PBEsol gives Ca2Ge2Te3Se (space group Pm) a mh* (harmonic average over directions) of 0.740 m0, a Hill shear modulus of 29.12 GPa, a polycrystalline Young's modulus (Hill) of 72.66 GPa, a highest Gamma-point phonon wavenumber of the calculated cell of 214.7 cm^-1, a formation energy referenced to the R-3m phases of CaGeTe2 and CaGeSe2 of 12.98 meV per atom and a ν (Hill average) of 0.247.

PBEsol gives GaTlLi2Se4 (space group I-4) a mh* (harmonic average over directions) of 0.508 m0, a Hill shear modulus of 13.92 GPa, a polycrystalline Young's modulus (Hill) of 36.75 GPa, an elastic stiffness c11 of 43.99 GPa and an elastic stiffness c12 of 25.39 GPa.

r2SCAN predicts that InGa3Al2P4As2 (space group Cm) has a mh* (harmonic average over directions) of 0.239 m0, a highest Gamma-point phonon wavenumber of the calculated cell of 439.2 cm^-1 and a formation energy referenced to the Cm phases of Ga2AlP2As and In2AlP2As of 11.79 meV per atom.

r2SCAN gives Al4NP2As (space group Pmm2) (remark: doubtful) a mh* (harmonic average over directions) of 0.395 m0.

LDA gives B4PAsSb2 (space group R3m) a mh* (harmonic average over directions) of 0.242 m0.

HSE06 predicts that SrN3Br (space group P21/m) (remark: doubtful) has a mh* (harmonic average over directions) of 1.128 m0.

SCAN+rVV10 gives Mg4TeS3 (space group Cm) (remark: doubtful) a mh* (harmonic average over directions) of 0.617 m0.

AK13 gives GaIn5Sb6 (space group P31m) (remark: doubtful: the gap is so narrow that the bands may be inverted) a mh* (harmonic average over directions) of 0.065 m0.